First-principles data

gallium(III) nitride, Mg_Ga–Zn_Ga center, charge 0, spin 1, about Cs symmetry, nucleus: Ga with 4 N at 1.91 to 1.96 Å, 3.88 Å from the atom with the most spin, mean of 2 alike by r2SCAN on HSE06 geometries (remark: probably depends on the cell's size) -> quadrupole coupling eQVzz/h of ⁶⁹Ga -10.6 MHz, net spin on the atom (in its Voronoi cell) 0.000 electrons
β-Ga2O3 [C2/m], Cl on O's site next to N on O's site, charge +1, spin 1/2, on the O site with 3 Ga at a mean 1.91 Å and the O site with 3 Ga at a mean 1.87 Å, about C1 symmetry, nucleus: Ga with 3 O at 1.83 to 1.86 Å and 1 N at 1.89 Å, 1.89 Å from the atom with the most spin by r2SCAN on HSE06 geometries -> quadrupole coupling eQVzz/h of ⁶⁹Ga 15.2 MHz, net spin on the atom (in its Voronoi cell) -0.003 electrons